SG4 run on L10 PtHg, (110) surface plane, 12.6 Å thin film (remark: doubtful) finished: average DOS within approximately ±0.2 eV of the Fermi level = 0.372 states/eV per atom
DFT (r2SCAN) run on tetragonal Pt₄Sn (I4/m) finished: average DOS within approximately ±0.2 eV of the Fermi level = 0.682 states/eV per atom